Calculated properties

Y3InN in Pm-3m (+0.75% biaxial strain in the (001) plane) was studied in DFT-HSE06, where its calculated band gap equals 0.00 eV.
KRbTeSe in P3m1 was studied in RPA@r²SCAN, where its formation energy equals -1.06 eV/atom.
Within DFT-r2SCAN, Mg4ZnS2Se3 in Imm2 (+0.75% biaxial strain in the (001) plane) is found to have an energy relative to the unstrained cell of 0.460 meV/atom and a mean in-plane stress, positive in tension of 0.404 GPa.
Within DFT-r2SCAN, RbKCdO2 in I4mm is found to have a lattice constant a of 3.998 Å, a lattice constant c of 14.30 Å, a density of 3.908 g/cm³ and a mean distance to the nearest neighbour of 2.270 Å.